DFT results

Calculations on ordered In$_{0.25}$Ga$_{0.25}$Al$_{0.5}$P in Pmm2, #25 with GW (G0W0 from PBE) yield a calculated widest gap near the Fermi level of 1.849 eV and a calculated gap between filled and empty levels of 1.849 eV.
With HSE06, we obtain for an In substitutional on Cd (next to 3 S and 1 Te) in MgCd$_2$STe$_2$ in P3m1, #156 (substitution level 1/8) (remark: doubtful) a calculated widest gap near the Fermi level of 0.383 eV, a net spin moment of the cell of 0.500 μB and a largest spin moment on one atom of 0.148 μB.
Calculations on the (110) surface of NbAu2Ag in P4/mmm (6.1 Å film) with rMS-RPBEl (remark: doubtful: it includes the strain energy of another functional's geometry) yield a surface energy of 1.42 J/m².
With r2SCAN+D3(BJ)+SOC, we obtain for the (11-20) face of barium calcium bromide BaCa$_2$Br$_6$ in P-31m, #162 (d$_{slab}$ = 3.7 Å) an ionization potential of 6.98 eV.
With HSE06, we obtain for a Pt substitutional on Pd in Ir-Pd-Zn compound Ir$_2$PdZn$_4$ in I4/mmm, #139 (substitution level 1/4) a density of states within about 0.4 eV of the Fermi level of 0.153 states/eV per atom.
Calculations on the (001) face of calcium rhodium nitride Ca$_2$RhN$_2$ in I4/mmm, #139 (d$_{slab}$ = 12.2 Å) with HSEsol yield a calculated band gap of 0.00 eV.
With SevenNet-0 (machine-learned potential), we obtain for the (101) face of Nb-Cr-Al compound Nb$_5$Cr$_4$Al in P4/mmm, #123 (d$_{slab}$ = 12.2 Å) a surface energy of 2.86 J/m².
Calculations on ordered K$_{0.25}$Na$_{1.75}$O in P3m1, #156 with PBEsol (remark: doubtful) yield a mean electronic relative permittivity of 4.160 and a long-wavelength refractive index (mean over directions) of 2.040.
Calculations on the Zr-Zn-Al compound Zr$_2$ZnAl in I4/mmm, #139 with r2SCAN+SOC yield a density of states within about 0.2 eV of the Fermi level of 0.722 states/eV per atom and a mean Fermi velocity of 3.931 10⁵ m/s.
Calculations on the (100) surface of Cs2Rb2OAt2 in I4/mmm (14.2 Å film) with LDA yield a calculated band gap of 0.48 eV.
With r2SCAN+rVV10, we obtain for alpha-tin(II) oxide a lattice constant a of 3.793 Å and a lattice constant c of 4.761 Å. As measured, it has a = 3.81, c = 4.82 Å (B10 type).
With TASK, we obtain for the (101) face of Ni-Cu-Al compound NiCu$_4$Al$_5$ in P4/mmm, #123 (d$_{slab}$ = 11.6 Å) a calculated band gap of 0.00 eV.